Calculated properties

At the transition-state theory on rev-vdW-DF2//r²SCAN+rVV10 level, the reaction Mo(CO)6 → Mo(CO)5* + CO at a full inhibitor layer of trimethoxy(propyl)silane (bound by Si(nPr)(OMe)3 + H* → SiC5H13O2* + CH4O; 2.8 per nm²), less one molecule per cell, on a-SiO<sub>2</sub> with an OH site density of 4.1 sites/nm² (lateral cell area 1.45 nm², under 10 Pa of gas) (remark: not checked against measurements; one patch of a glass that a learned potential made; the slab has a lower form; with estimated vibrations) shows a log10 of the net rate per site in s⁻¹ at 150 °C, ignoring competing reactions of -9.8, a log10 of the net rate per site in s⁻¹ at 250 °C, ignoring competing reactions of -8.1 and a log10 of the net rate per site in s⁻¹ at 350 °C, ignoring competing reactions of -6.9.